formula; symmetry; case; theory; remark; result
monoclinic HfO2; P21/c; La on Hf's site next to N on O's site, charge -1, spin 1/2, on the O site with 4 Hf at a mean 2.20 Å, about C1 symmetry, nucleus: La with 6 O at 2.23 to 2.44 Å and 1 N at 2.42 Å, part of the defect, 2.42 Å from the atom with the most spin; HSE06 hybrid DFT; "this charge is never the stable one; the isotropic part lacks core polarization"; "lanthanum-139 principal hyperfine constant closest to zero 91.3 MHz; intermediate-magnitude principal value of the ¹³⁹La hyperfine tensor 91.9 MHz; eigenvalue of the ¹³⁹La hyperfine interaction tensor with the largest absolute value 311 MHz"
single Ni adatom on α-cristobalite SiO2(101) with 2.4 OSiMe3 and 2.4 OH per nm²; -; unreacted adsorbed state; rev-vdW-DF2; "the same calculation in r2SCAN+rVV10 missed its lab check; may include a change of the surface itself; an atom lies within the surface; rests on an intact structure that is metastable against reacting with the surface; the program warned about an electronic state"; adatom binding energy Eb, free-atom reference (positive = bound) 1.78 eV